Simulation summary

diamond-cubic Ge (Fd-3m), interstitial Mn, at the measured lattice, charge +1, spin 2, about C3v symmetry, nucleus: Ge with 4 Ge at 2.45 to 2.53 Å and 1 Mn at 2.46 Å, 2.46 Å from the atom with the most spin | HSE (remark: the isotropic part lacks core polarization) | isotropic ⁷³Ge hyperfine constant 8.96 MHz | ⁷³Ge anisotropic hf coupling A$_{aniso}$ (A∥ = A$_{iso}$ + 2A_aniso) 0.90 MHz